Computed values

At the B2GP-PLYP-D3(BJ)//ωB97X-D3(BJ) level, the gas-phase dissociative ionization e⁻ + SbH2(iPr) → SbH2⁺ + iPr + 2 e⁻ (remark: not checked against measurements) shows a 0 K thermochemical threshold energy of 10.70 eV.

At the ωB97M-V//ωB97X-D3(BJ) level, the fragmentation of an isolated SiH$_2$(NCO) molecule into SiH$_2$⁻ and NCO upon electron attachment (remark: not checked against measurements) shows a 0 K thermochemical threshold energy of 2.89 eV.